Computed values

| Formula | Space group | System | Theory | Theoretical minimum direct energy gap [eV] | expt. |
|---|---|---|---|---|---|
| gamma-indium monoselenide | R3m | under 1.5 GPa | GW (G₀W₀@PBEsol) | 1.032 | InSe (rhombohedral, R3m) at ambient pressure: smallest direct gap 1.35 eV |